missing oxygen atom in amorphous In-Mg oxide with an In-to-Mg atomic ratio of 5:1, electron chemical potential at the CBM, 20 sampled sites that can bind excess electrons by HSE06 (remark: a learned potential made the glass; not checked against measurements) → fraction of sites with stable charge state +2 95 %, fraction of sites with stable charge state 0 5 %
an O vacancy in amorphous Ga-Zn oxide (Ga:Zn = 1:1), 32 sampled sites that can trap electrons, Fermi level at the conduction band minimum by HISS (remark: a learned potential made the glass; not checked against measurements) → fraction of sites with stable charge state +2 12 %
an O vacancy in amorphous In-Sc oxide (In:Sc = 5:1), 10 sampled sites that can trap electrons, Fermi level at the conduction band minimum by HISS (remark: a learned potential made the glass; not checked against measurements) → fraction of sites with stable charge state +2 60 %, fraction of sites with stable charge state 0 40 %